crystal	space group	functional	remark	mixing energy relative to Sb2Te3 and Bi2Te3 in the R-3m structure [meV atom⁻¹]
BiSb3Te6	Pm	HSE06+D3(BJ)	doubtful: it includes the strain energy of another functional's geometry	1.454